Simulation summary

At the DFT-PBEsol level, IrCuAl2 (#67) (remark: doubtful) shows a resistivity ρ at 300 K of 26.3 μΩ cm.

According to r2SCANh, BaBe2P2 (#139) has a volume per atom of 18.0 Å^3/atom.

At the DFT-HSE06 level, RaSr2Se3 (P-3m1) (+2% biaxial strain in the (11-20) plane) shows a theoretical lowest direct bandgap of 3.345 eV.

At the OFR2 level, RuZn2Ge (#194) shows a volume per atom of 15.2 Å^3/atom.